{"compound": "orthorhombic Ti₅Nb₅P₆", "space_group": "Amm2", "method": "r2SCAN", "volume [Å³ per atom]": 15}
{"compound": "Fr4PuO5", "space_group": "I4", "method": "r²SCAN+U", "volume [Å³ per atom]": 26}
{"compound": "orthorhombic Sr₃Ag₂Sb₃", "space_group": "Cmcm", "method": "r²SCAN+rVV10", "volume [Å³ per atom]": 29}
{"compound": "Ti4Pd3Zn2", "space_group": "P-3m1", "method": "r2SCAN", "volume [Å³ per atom]": 15}